Simulation summary

formula & system & theory & remark & lower end of the Al–Al bond-length range [Å] & upper end of the Al–Al bond-length range [Å] & surface–adsorbate Al–Pt bond length [Å] \\
\hline
clean (111) surface of aluminum & surface Al atom (bonded to 9 Al, and to Pt of the adsorbate; 0.2 Å above the adsorbate-free surface's top heavy atom) beside reacted Pt(MeCp)Me3 (split into C3H9Pt (on Al) and C6H7 (on Al)), coverage = 0.91/nm2 & r2SCAN+rVV10 & other products may be lower & 2.82 & 2.99 & 2.56 \\